Calculated properties

Task: estimate the ωB97M-V/C-PCM//B3LYP-D4 result for aqueous H2O2 oxidation of the Si-C bond in a Si(OSiH3)2(OH)-CH3 cluster representing low-k SiCOH (multistep oxidation in 1 M etchant with 3 extra explicit solvent waters) (remark: this method missed its lab check).
Answer: Gibbs free energy of the reactant complex relative to the separated reactants at 25 °C 24.3 kJ/mol, Gibbs energy of the addition intermediate at 25 °C measured from the isolated reactants 112.5 kJ/mol and relative Gibbs energy of the post-reaction complex (25 °C, separated reactants as zero) -306.9 kJ/mol

Task: estimate the PBEsol ΔSCF on r2SCAN geometries result for an O atom (bonded to 1 B at 1.35 Å, 1 Zr at 1.97 Å and 1 Ti at 2.13 Å; bonded to the added B; 1.7 Å into the monoclinic ZrO2(010) from the electrode's outer plane) at interstitial B (1.2 Å outside the electrode's outer plane) in a stack of monoclinic ZrO2(010) between TiN(001) electrodes with 5.5 more O per nm² (remark: atoms' shifts narrowly missed their lab check; one small model of the interface; includes a wider rearrangement of the stack).
Answer: O 1s core-level shift relative to the same atom in the defect-free structure 1.64 eV, initial-state component of the O 1s CLS vs. the same atom in the defect-free cell 0.76 eV and final-state (screening) contribution to the O 1s binding energy shift relative to the same atom in the defect-free structure 0.88 eV

Task: estimate the r2SCAN meta-GGA result for a Ga atom (bonded to 4 O; 3.79 Å from the defect) at an O vacancy (charge 0; the missing O was bonded to 3 In and 1 Ga; nearest metals Ga at 1.6 Å, In at 1.8 Å, In at 2.6 Å, In at 2.7 Å and Ga at 3.2 Å) in a-In–Ga–Zn–O with cation ratio In:Ga:Zn = 1:4:1 (remark: such values missed their lab check; a learned potential made the glass).
Answer: C_Q (e²qQ/h) of ⁷¹Ga 15.7 MHz and electric-field-gradient (EFG) asymmetry η 0.34

Q: What does r2SCAN meta-GGA give for a Ga atom (bonded to 4 O; 3.71 Å from the defect) at an O vacancy (charge 0; the missing O was bonded to 2 In and 1 Ga; nearest metals Ga at 1.5 Å, In at 1.8 Å, In at 2.3 Å, Ga at 3.4 Å and Ga at 3.4 Å) in amorphous oxide of In and Ga in the atomic ratio 1:2 (remark: such values missed their lab check; a learned potential made the glass)?
A: The C_Q (e²qQ/h) of ⁷¹Ga is 22.2 MHz and the electric-field-gradient (EFG) asymmetry η is 0.73.

Task: estimate the ωB97M-V//ωB97X-D3(BJ) result for the gas-phase dissociation AsMe2(NEtMe)⁺ → AsMe(NEtMe) + CH3⁺ (remark: not checked against measurements).
Answer: D(0 K) 5.09 eV

Q: What does DFT-LDA give for calcium- and zirconium-codoped wurtzite GaN, with 8.33% and 8.33% of cation sites occupied, respectively ((0001) thin film, 0% epitaxial strain, one Ga40Ca4Zr4N48 SQS supercell, lowest unconstrained path found for ferroelectric switching of 48 f.u.) (remark: not checked against measurements)?
A: The ferroelectric switching barrier is 92.8 meV per formula unit.

Q: What does RPBE//rev-vdW-DF2 give for the reaction TaCp2* + H* → Ta(Cp)* + CpH* on N-terminated ε-TaN(10-11) (remark: the barrier may be far too high, as the path may not begin at the reactant's lowest pose)?
A: The reaction barrier referenced to the separately adsorbed reactants is 3.34 eV.

Task: estimate the r2SCAN+rVV10 result for PH3 on the (2×2) reconstruction of GaAs(100) with mixed As-S dimers on top (coverage 0.78 × 10¹⁴ cm⁻², molecular state) (remark: not checked against measurements; a bond of the surface opens).
Answer: adsorption energy E_ads (negative = exothermic) -0.45 eV

Task: estimate the PBEsol on HSE06 geometries result for N_O-F_O in hexagonal lanthanum oxide (space group P-3m1) (charge -1, spin 1/2, on the O site with 6 La at a mean 2.73 Å and the O site with 4 La at a mean 2.39 Å, about Cs symmetry, nucleus: La with 7 O at 2.31 to 2.77 Å, 3.96 Å from the atom with the most spin) (remark: this charge is never the stable one; the defect's images may have set the spin's place).
Answer: net unpaired spin inside the atomic Voronoi polyhedron 0.009 electrons

Q: What does r2SCAN meta-GGA give for Y_Zr-Y_Zr in monoclinic zirconia (space group P21/c) (most stable geometry for each charge state) (remark: the pair may not be bound; not checked against measurements)?
A: The lowest eigenvalue of the elastic dipole tensor in charge state -2, with the Fermi level at the VBM (positive for lattice expansion) is 11.9 eV, the middle principal elastic dipole moment at charge -2, Fermi level at VBM (sign convention: positive expands the crystal) is 17.2 eV and the maximum eigenvalue of the elastic dipole tensor P_ij for q = -2 and E_F = E_VBM (positive = expansive) is 23.0 eV.

Q: What does r2SCAN meta-GGA give for Sn diffusion via vacancies in titanium silicon carbide (space group P63/mmc) (occupying the Si lattice site, associated with a missing Si atom)?
A: The q_Bader(Sn) at the transition state is -0.98 e, the magnetic moment of Sn at the transition state is 0.03 Bohr magnetons, the saddle-point relaxation volume is 9.9 Å^3, the minimum Sn-Ti distance at the transition state is 2.58 Å, the minimum Sn-Si distance at the transition state is 2.61 Å and the minimum Sn-C distance at the transition state is 3.26 Å.

Task: estimate the binary-encounter-Bethe (BEB) theory on Hartree-Fock orbitals with an ωB97M-V threshold result for gaseous Te(NEt2)(OH) (name: (diethylamido)(hydroxo)tellurium) (remark: not checked against measurements).
Answer: total electron impact ionisation cross-section at 10 eV 0.645 Å², total electron impact ionisation cross-section at 12 eV 1.49 Å², total electron impact ionisation cross-section at 15 eV 3.19 Å², total electron impact ionisation cross-section at 20 eV 7.17 Å², total electron impact ionisation cross-section at 30 eV 13.1 Å² and total electron impact ionisation cross-section at 50 eV 18.0 Å²

Q: What does r2SCAN on HSE06 geometries give for Ca_Al-Ca_Al in wurtzite aluminum nitride (space group P63mc) (charge -1, spin 1/2, about Cs symmetry, nucleus: N with 2 Al at 1.84 Å and 2 Ca at 2.21 to 2.27 Å, with the most spin) (remark: in a test radical the isotropic part was over 25% off the all-electron value)?
A: The ¹⁴N isotropic hyperfine coupling constant is 37.9 MHz and the ¹⁴N dipolar HFCC A_dip (A∥ = A_iso + 2A_dip) is 34.5 MHz.

Q: What does RPBE//rev-vdW-DF2 give for the reaction Al(iPr-amd)(CH3)2* → Al(iPr-amd)(CH3)* + CH3* on Al/Cu-terminated η2-CuAl(001) (axes b < c < a) (iPr-amd: N,N'-diisopropylacetamidinate) (remark: the reactant is unbound in this method, so this means little; the top lies below the separated reactants or products)?
A: The activation energy (E_a) relative to the adsorbed reactant state is -0.33 eV.

Task: estimate the r2SCAN+rVV10//rev-vdW-DF2 result for CCH2CHCCCHCHC* → CCHCHCCCHCHC* + H* on Ir(100) (remark: not checked against measurements).
Answer: energy of reaction with all species adsorbed separately -0.28 eV

Q: What does r2SCAN+rVV10 give for the band of the symmetric N-H stretch of weakly hydrogen-bonded NH2 bonded to Hf and Si (one mode per cell) at the reacting site before the step N-HfCl2(NH2)* + NH3 → N-HfCl(NH2)2* + HCl (earlier: HfCl4 binds at N-H and loses Cl as HCl, then NH3 replaces the grafted group's Cl with NH2, releasing HCl) on β-Si3N4(0001) functionalized with NH2 at 6.0/nm² and NH at 6.0/nm² (1.5 nm² per periodic cell) (remark: such values missed their lab check in r2SCAN+rVV10; rough for a hydrogen-bonded group)?
A: The 0→1 transition wavenumber (Morse oscillator estimate) is 3325 1/cm.

Q: What does r2SCAN+rVV10 give for the band of the C-C stretch of CH bonded to two C and Ru (mixed with the C-C stretch of CH bonded to two C; the lower in wavenumber of 2 such; one mode per cell) at the reacting site before the step C5H5* + H* → CpH (earlier: CpH dissociates at a bond to H) on clean Ru(0001) (1.0 nm² per periodic cell)?
A: The bond length averaged over the stretching bonds is 1.460 Å, the longitudinal interatomic force constant (Cartesian IFC) of the bond is 22.5 eV/Å² and the portion of the band attributable to the stated motion is 45 %.

Task: estimate the LDA on PBEsol geometries result for randomly located fluorine interstitial defects (F_i) in tantalum (space group Im-3m) (concentration of 3.0 per 100 host sites).
Answer: DOS at E_F 1.1 states/(eV atom)

Q: What does LAK on r2SCAN geometries give for a Zn atom (bonded to 4 O at 1.92 to 2.09 Å) in amorphous Ga-Zn oxide (Ga:Zn = 1:1) (defect-free, quenched sample 6) (remark: such values missed their lab check; a learned potential made the glass)?
A: The ⁶⁷Zn quadrupole coupling C_Q (eQV_zz/h) is 21.4 MHz.

Task: estimate the HSE06 on r2SCAN geometries result for a Ga atom (bonded to 4 O; 3.91 Å from the defect) at an O vacancy with one H 2.6 Å away (charge -1; as H on metal; the missing O was bonded to 3 In; the metals nearest to the vacant site are In at 1.6 Å, In at 2.2 Å, In at 2.5 Å, In at 2.8 Å and Ga at 3.0 Å) in amorphous oxide of In and Ga in the atomic ratio 3:1 (remark: such values missed their lab check; a learned potential made the glass; it may ionize in a larger cell; metals trap two of the electrons, and in HSE06 such forms are almost never as stable as charge +1).
Answer: C_Q (e²qQ/h) of ⁷¹Ga 10.8 MHz

Q: What does rev-vdW-DF2 give for RhCl(PF3)2(ads) on CO-precovered Rh(111) with a CO areal density of 7.6 × 10^14 cm⁻² (slab cell with a surface area of 1.57 nm²)?
A: The nearest-neighbor distance from adsorbate Rh to surface Rh is 2.58 Å, the minimum adsorbate–surface Cl–Rh distance is 2.37 Å, the adsorbate Rh–Cl bond length is 2.44 Å, the maximum Rh-P bond length within the adsorbate is 2.21 Å and the maximum F-P bond length within the adsorbate is 1.58 Å.

Q: What does HSE06 hybrid DFT give for Cu_i-Si_Hf in monoclinic hafnium oxide (space group P21/c) (charge +2, spin 1/2, about C1 symmetry, nucleus: Si with 5 O at 1.65 to 1.84 Å and 1 Cu at 2.52 Å, part of the defect, 2.52 Å from the atom with the most spin)?
A: The net unpaired spin inside the atomic Voronoi polyhedron is -0.004 electrons, the s-orbital spin population in the atom's PAW sphere is -0.001 electrons, the PAW-sphere p spin population of the atom is -0.002 electrons and the atomic d spin population ρ_d (PAW sphere) is -0.001 electrons.

Task: estimate the HISS result for nitrogen substituting for oxygen near the interface of amorphous Al2O3 on amorphous InGaZnO4 (1.8 Å into the amorphous InGaZnO4 from interface 2, at a site bonded to 2 In + 2 Zn, Fermi level at the VBM of amorphous InGaZnO4, against N2 molecules and O2 molecules) (remark: one site in one model; includes a wider rearrangement of the stack; not converged with the cell's size; an unsure charge correction; not checked against measurements).
Answer: E_form(q = +5) -8.38 eV, E_form(q = +4) -6.20 eV and E_form(q = +3) -2.88 eV

Task: estimate the dielectric-dependent range-separated hybrid r2SCAN result for C on N's site beside a vacancy of N in free-standing monolayer h-BN.
Answer: ground-state charge for electron chemical potential at midgap 0.00 e, upper end of the range of stable charges 1 e and stable charge state, min. -1 e